With r2SCAN with semicore states, we obtain for a Ga atom (bonded to 5 O at 1.86 to 2.03 Å) in amorphous In-Ga-Zn oxide (In:Ga:Zn = 1:2:1) (defect-free, quenched sample 7) (remark: such values missed their lab check; a learned potential made the glass) a quadrupole coupling C_Q of ⁷¹Ga of -16.3 MHz.

With HSE06 on r2SCAN geometries, we obtain for an O atom (bonded to 1 Ga and 2 Zn; 3.23 Å from the defect) at interstitial H (charge +1; as a hydroxyl; nearest metals Ga at 2.4 Å, Ga at 2.5 Å, Ga at 2.6 Å, Zn at 2.9 Å and Zn at 3.1 Å) in amorphous Ga-Zn-O with Ga:Zn = 1:1 (remark: such values missed their lab check; a learned potential made the glass; includes a lasting rearrangement of the glass) a quadrupole coupling C_Q of ¹⁷O of 5.11 MHz.

Calculations on a vacant oxygen site near the boundary between (11-20)-oriented ZnO and its amorphous Al2O3 overlayer (3.5 Å from interface 2 in a-Al2O3, coordinated by 3 Al) with HSE06 (remark: one site in one model) yield a net spin moment (charge state 0) of 0.00 μB and a shortest distance across the vacancy, Al-Al (charge state 0) of 2.66 Å.

Calculations on an O atom (bonded to 3 In and 1 Ga at 1.90 to 2.42 Å) in amorphous In-Ga-O with In:Ga = 2:1 (melt-quench model no. 5, without defects) with r2SCAN with semicore states (remark: such values missed their lab check; a learned potential made the glass) yield a quadrupole coupling C_Q of ¹⁷O of -3.48 MHz.

With harmonic transition-state theory on r2SCAN+rVV10//rev-vdW-DF2, we obtain for H* + MoH2* → H2* + MoH* on Si-terminated Mo5Si3(110) (remark: the same calculation in rev-vdW-DF2 missed its lab check on barriers; a much lower path may exist) a log10 of the forward rate constant in s⁻¹ (200 °C, per site at unit coverages) of -10.8, a log10 of the forward rate constant in s⁻¹ (300 °C, per site at unit coverages) of -6.7, a log10 of the forward rate constant in s⁻¹ (400 °C, per site at unit coverages) of -3.8 and a log10 of the backward rate constant in s⁻¹ (300 °C, per site at unit coverages) of -0.7.

Calculations on a Zn atom (bonded to 4 O; 3.51 Å from the defect) at interstitial H (charge -1; as a hydroxyl; nearest metals Zn at 2.3 Å, Zn at 2.3 Å, Ga at 2.4 Å, Zn at 2.4 Å and Zn at 2.6 Å) in amorphous Ga-Zn oxide (Ga:Zn = 1:5) with r2SCAN (remark: not checked against measurements; a learned potential made the glass; it may ionize in a larger cell; metals trap two of the electrons, and in HSE06 such forms are almost never as stable as charge +1; without the cell's charged background, about 0.2 eV higher per unit of positive charge; with the core hole its sign may differ) yield an initial-state Zn 1s binding-energy shift (relative to its element's mean in the defect-free film) of -0.19 eV and an initial-state Zn 1s binding-energy shift (relative to the same atom without the defect) of 0.03 eV.

Calculations on gaseous CoCl3 (name: cobalt trichloride) with binary-encounter-Bethe (BEB) theory on Hartree-Fock orbitals with an ωB97M-V threshold (remark: not checked against measurements) yield a total electron-impact ionization cross section at 12 eV of 0.00677 Å².

Calculations on chlorine incorporated in place of oxygen in an amorphous Ga-Zn-O network (Ga-to-Zn ratio of 5 to 1) (O site, d(Ga–O) = 1.79, 1.88, 1.91 Å in the defect-free cell, EF = E_CBM, chemical potentials from ½Cl2 and ½O2) with HISS (remark: a learned potential made the glass; not checked against measurements; one site in one model) yield a formation energy (charge +1) of 3.87 eV.

Calculations on the Cd_In–Si_In complex in indium(III) phosphide (charge 0, atom: Cd with 4 P at 2.54 to 2.61 Å, part of the defect) with PBEsol ΔSCF on r2SCAN geometries (remark: such values missed their lab check, which had only other elements; one k-point can split like atoms by about 0.3 eV) yield a core-level Cd 3d binding-energy shift (relative to Cd on In's site at charge -1) of 0.30 eV.

Calculations on the C_O–La_Hf complex in hafnium zirconate in Pc, No. 7 (ordered alloy, lowest-energy configuration for each charge state) with HSE06 (remark: not checked against measurements) yield a relaxation volume (charge -1, Fermi level at the valence band top) of 16.8 Å³, a relaxation volume (charge -1, Fermi level at the conduction band bottom) of 15.0 Å³, a slope of the formation energy with tensile biaxial strain in the (001) plane (charge -1, Fermi level at the valence band top) of -200 meV/% and a slope of the formation energy with tensile strain under uniaxial stress along [100] (charge -1, Fermi level at the valence band top) of -85 meV/%.

Calculations on the reaction CBr4(g) → CBr3* + Br* (dissociative adsorption; CBr3 goes to the Sb atom and Br to the In atom) at two bonded surface atoms (bare In and bare Sb) on InSb(110) surface without adsorbates (cell cross-section 1.80 nm² parallel to the surface) with r2SCAN+rVV10 (remark: not checked against measurements) yield an adsorption energy before reaction (negative if bound) of -0.68 eV and a reaction energy (from the separated reactants to the product) of -2.25 eV.

Calculations on a Tc_Si center in beta-trisilicon tetranitride in P6_3/m, No. 176 (net spin moment: 2 μB for charge -3, 3 μB for charge -4, metastable defect configuration for charge -3) with HSE06 (remark: one charge is never the lowest (negative U); a lower electronic state was found; an unsure charge correction; such values missed their lab check) yield a relaxation energy (charge -3, from the geometry of charge -4) of 1.36 eV and a relaxation energy (charge -4, from the geometry of charge -3) of 1.22 eV.